{"formula": "VNb2Si2C5", "sg": "P3m1", "xc": "PET-OMat-S (machine-learned potential)", "C11 [GPa]": 298.9, "C12 [GPa]": 127.9, "C13 [GPa]": 129.3, "C33 [GPa]": 308.2, "C44 [GPa]": -41.50}
{"formula": "tetragonal Ni3Mn2CoW6", "sg": "P4mm, #99", "xc": "PET-OMat-S (machine-learned potential)", "C11 [GPa]": 435.5, "C12 [GPa]": 134.4, "C13 [GPa]": 179.2, "C33 [GPa]": 295.6, "C44 [GPa]": 108.5}